scalar-relativistic CCSD(T) run on two-atom system of uncharged He and F in free space, lowest-lying state found, measured from the free-atom dissociation limit (remark: not checked against measurements) finished: pair interaction energy at an interatomic distance of 0.25 Å = 296.1 eV, pair interaction energy at an interatomic distance of 0.3 Å = 191.7 eV, pair interaction energy at an interatomic distance of 0.35 Å = 127.6 eV, pair interaction energy at an interatomic distance of 0.4 Å = 87.07 eV, pair interaction energy at an interatomic distance of 0.45 Å = 60.91 eV, pair interaction energy at an interatomic distance of 0.5 Å = 43.79 eV
DD-r2SCAN run on zinc-blende ZnS (space group F4̄3m, no. 216), vacancy-vacancy pair (VS–VS), most stable geometry for each charge state (remark: not checked against measurements) finished: algebraically smallest eigenvalue of Pij, the elastic dipole tensor, in the 0 charge state (positive if the crystal expands) = -19.1 eV, median of the three elastic dipole tensor eigenvalues for the defect with charge 0 (positive when the crystal tends to expand) = -17.3 eV, largest principal value of the elastic dipole tensor in charge state 0 (positive for lattice expansion) = -9.7 eV
DD-r2SCAN run on wurtzite BeO (space group P6₃mc, no. 186), H-vacancy pair (Hᵢ–V_Be), most stable geometry for each charge state (remark: not checked against measurements) finished: P_min (q = -1, EF at VBM), lowest principal value of the elastic dipole tensor Pij (P > 0 for expansion) = 0.6 eV, middle principal elastic dipole moment at charge -1, Fermi level at VBM (sign convention: positive expands the crystal) = 4.8 eV, largest principal value of the elastic dipole tensor in charge state -1 with the Fermi level at the VBM (positive for lattice expansion) = 7.2 eV
rev-vdW-DF2//r2SCAN+rVV10 run on low-cristobalite SiO₂(101) with 4.9 single silanol groups per square nanometre, reaction O-Sn(NMe2)3* + OH → O-Sn(NMe2)2(NMeCH2)* + H2O (hydrogen abstraction by a radical; following O-H* + Sn(NMe2)4 → O-Sn(NMe2)3* + HNMe2; the grafted Sn is bonded to one O of the surface), 1.63 nm² surface cell (remark: not checked against measurements) finished: energy of reaction between isolated reactants and isolated products = -1.42 eV, reaction energy at the most stable site found, from separated reactants to separated products = -1.93 eV, energy of reaction from isolated reactants to adsorbed products, before any product desorbs = -1.90 eV, desorption energy E_des (gaseous product) = 0.48 eV
r2SCAN-D4/SMD//B3LYP-D4 with 12 explicit outer waters run on the aqueous equilibrium [CrF(H2O)5]²⁺ + F⁻ ⇌ [CrF2(H2O)4]⁺ + H2O (remark: the same calculation in ωB97M-V/SMD missed its lab check; the method's mean absolute error on like measurements is 1.9 log units) finished: decadic logarithm of the complexation constant at 25 °C = 2.9
PBE0-D3(BJ)//ωB97X-D3(BJ) run on the gas-phase dissociative ionization e⁻ + GaEtCl → GaCl⁺ + C2H5 + 2 e⁻ (remark: not checked against measurements) finished: Eth (thermochemical, 0 K) = 10.53 eV
HSE06-D3//r2SCAN+rVV10 run on HCOOH on a-Si₃N₄ with 4.3 NH₂ and 4.3 NH per nm², associative (non-dissociative) adsorption at 0.86 nm⁻² (remark: not checked against measurements; one small patch, and a learned potential made the glass; the surface is metastable, as it has a lower form) finished: binding energy to the surface (negative if bound) = -1.04 eV
ωB97M-V without VV10//ωB97X-D3(BJ) run on gaseous AlMe3(NH3), name: amminetrimethylaluminium (remark: not checked against measurements) finished: orientationally averaged static electronic polarizability = 11.8 Å³
LAK + Boltzmann transport with a constant mean free path run on Ti₅Al₂C₃ MAX phase, r2SCAN-optimized geometry (remark: not checked against measurements) finished: transverse orbital magnetoresistance Δρ/ρ at Bλ = 100 T nm (averaged over three axes) = 3.0 %, transverse orbital magnetoresistance Δρ/ρ at Bλ = 1000 T nm (averaged over three axes) = 93 %, orbital LMR at B × MFP = 100 T nm (mean of three axes) = 1.5 %, orbital LMR at B × MFP = 1000 T nm (mean of three axes) = 19 %
optB88-vdW//rev-vdW-DF2 run on dissociation of adsorbed HCN into adsorbed CH and an adsorbed N atom on Si-terminated IrSi(011) (axes b < a < c) (remark: not checked against measurements) finished: ΔE_rxn (species adsorbed separately) = 1.43 eV
PBEsol ΔSCF on r2SCAN+rVV10 geometries run on O-terminated TiN(111) (1 ML of O on the sites of the next N layer, with H on one third of the O atoms), surface Ti atom (bonded to 2 O and 3 N, and to O of the adsorbate; 1.1 Å below the adsorbate-free surface's top heavy atom; one of 3 alike) beside reacted OH (split into O (on Ti) and H2O (with OH from the slab, with no bond to the surface)), areal coverage of 1.08 per square nanometer (remark: its lab check passed, but had no case like this; an idealized termination; its calibration, in a metal, may not carry over; other products may be lower) finished: binding energy of the Ti 2p3/2 photoemission line (zero at the Fermi level, calibrated using one measured line) = 455.30 eV
PBE0-D3(BJ) run on gaseous MoEt4 finished: permanent electric dipole moment = 0.00 D, HOMO energy, E_HOMO = -5.53 eV, calculated ΔE_HOMO-LUMO = 4.62 eV, ZPE = 667.9 kJ mol⁻¹, S°(298 K) = 534 J/(mol K), harmonic wavenumber of the strongest infrared band = 3022 1/cm